Computed values

- rock-salt MgO, N–vacancy defect pair (NO–VMg), charge 0, spin 1/2, about Cs symmetry, nucleus: Mg with 5 O at 2.00 to 2.15 Å, 2.55 Å from the atom with the most spin: DD-PBE0 on HSE06 geometries (remark: this charge is never the stable one) quadrupole coupling eQVzz/h of ²⁵Mg 10.9 MHz, net spin on the atom (in its Voronoi cell) 0.006 electrons